r²SCAN+rVV10 gives Y2ZrGeSe6 [C2/m] a formation energy from the elements of -1.55 eV/atom. r2SCAN gives ScGa2N3 [I4/mmm] a formation energy from the elements of -0.80 eV/atom. r²SCAN+rVV10 predicts that C3Sb5As [P-3] has a formation energy from the elements of 0.02 eV/atom. r2SCAN gives Sc2TiS4 [Fd-3m] a formation energy from the elements of -1.90 eV/atom. r²SCAN+rVV10 gives BiSbSe4 [Cm] a formation energy from the elements of -0.29 eV/atom. r²SCAN+rVV10 predicts that NiSi2Se5F [Pc] has a formation energy from the elements of -0.79 eV/atom. r2SCAN gives HfGe3 [Cmcm] a formation energy from the elements of -0.31 eV/atom. r2SCAN gives Ga3Al10O17 [Cmcm] a formation energy from the elements of -2.90 eV/atom. r²SCAN+rVV10 gives SnGeO [Cmcm] a formation energy from the elements of -0.91 eV/atom. r²SCAN+rVV10 gives PmScSiO5 [C2/c] a formation energy from the elements of -3.61 eV/atom. r²SCAN+U predicts that FePtInO5 [Cc] has a formation energy from the elements of -1.33 eV/atom. r2SCAN predicts that ordered Sc0.5Ga0.5N [Pmn21] has a formation energy from the elements of -1.36 eV/atom. r2SCAN gives Sr2OTe [Cmcm] a formation energy from the elements of -2.42 eV/atom. r2SCAN gives Sc2GaN3 [Pnma] a formation energy from the elements of -1.29 eV/atom. r²SCAN+rVV10 gives Pt3SnSe6 [Pm] (spin-unpolarized) a formation energy from the elements of -0.46 eV/atom. r²SCAN+rVV10 gives LaBiO2 [P-3] a formation energy from the elements of -2.52 eV/atom.